Simulation summary

H2O(ads) on Ir(111) at a preadsorbed hfac coverage of 1.9 nm⁻², 1.61 nm² cell, hfac: hexafluoroacetylacetonate / rev-vdW-DF2 (remark: this method missed its lab check on clean surfaces; the layer rearranges into a higher form than its reference, and a lower one may exist; the clean surface's cell may differ in width) / shift in adsorption energy vs. the clean surface (positive if weaker) -0.33 eV
NO adsorbed on Mo(110) with a precoverage of 1.7 C6H6 nm⁻², slab area 1.75 × 10⁻¹⁴ cm² per cell / optB88-vdW//rev-vdW-DF2 (remark: the same calculation in rev-vdW-DF2 missed its lab check on clean surfaces; the clean surface's cell may differ in width) / shift in adsorption energy vs. the clean surface (positive if weaker) -0.14 eV
CH2CH2OH adsorbed on the (0001) face of ruthenium after preadsorption of 1.9 C5H4CH3 groups per nm², slab area 1.59 × 10⁻¹⁴ cm² per cell / optB88-vdW//rev-vdW-DF2 (remark: the same calculation in rev-vdW-DF2 missed its lab check on clean surfaces; the clean surface's cell may differ in width) / shift in adsorption energy vs. the clean surface (positive if weaker) 0.16 eV
CH2 adsorbed on the (111) face of rhodium after preadsorption of 1.9 C5H4CH3 groups per nm², slab area 1.57 × 10⁻¹⁴ cm² per cell / r2SCAN+rVV10//rev-vdW-DF2 (remark: the same calculation in rev-vdW-DF2 missed its lab check on clean surfaces; the slab's lower magnetic state isn't used; the clean surface's cell may differ in width) / shift in adsorption energy vs. the clean surface (positive if weaker) 0.13 eV
SiH3 adsorbed on Si-terminated CoSi2(111) precovered with 3.4 (EtCp) per nm², 1.49 nm² cell / RPBE//rev-vdW-DF2 (remark: the same calculation in rev-vdW-DF2 missed its lab check on clean surfaces; the surface itself rearranges; the layer has a lower arrangement that the search missed; the clean surface's cell may differ in width) / shift in adsorption energy vs. the clean surface (positive if weaker) -0.51 eV
Ni(CO)4 adsorbate on the NiSi(111) slab with mixed Ni–Si termination and a pre-existing I adlayer of 4.3 atoms/nm², slab area 1.16 × 10⁻¹⁴ cm² per cell / r2SCAN+rVV10//rev-vdW-DF2 (remark: the same calculation in rev-vdW-DF2 missed its lab check on clean surfaces; an adsorbed state may be short-lived; it binds differently on the clean surface) / shift in adsorption energy vs. the clean surface (positive if weaker) 1.03 eV
AlH3(N(CH3)3) adsorbed on Al-terminated θ-CuAl2(001) precovered with 1.1 iPr-amd per nm², 1.83 nm² cell, iPr-amd: N,N'-diisopropylacetamidinate / rev-vdW-DF2 (remark: this method missed its lab check on clean surfaces; the clean surface's cell may differ in width) / shift in adsorption energy vs. the clean surface (positive if weaker) 0.31 eV
SiHCl3 adsorbed on Si-terminated Mo3Si(110) precovered with 7.4 Br per nm², slab area 1.35 × 10⁻¹⁴ cm² per cell / r2SCAN+rVV10//rev-vdW-DF2 (remark: the same calculation in rev-vdW-DF2 missed its lab check on clean surfaces; it binds differently on the clean surface) / shift in adsorption energy vs. the clean surface (positive if weaker) 0.16 eV
SiH2I2* on Co/Si-terminated CoSi(100) with Si* preadsorbed at 13.7 nm⁻², slab area 1.17 × 10⁻¹⁴ cm² per cell / RPBE//rev-vdW-DF2 (remark: the same calculation in rev-vdW-DF2 missed its lab check on clean surfaces; an adsorbate has partly split; an adsorbed state may be short-lived; it may split as it lands; it binds differently on the clean surface) / shift in adsorption energy vs. the clean surface (positive if weaker) 1.51 eV